According to r2SCAN, Mg3Au2In (No. 26) has an electronic DOS at the Fermi energy of 0.27 per eV per atom.
At the r2SCAN level, CaNi2B2 (No. 15) shows a ΔEf of -0.41 eV atom⁻¹.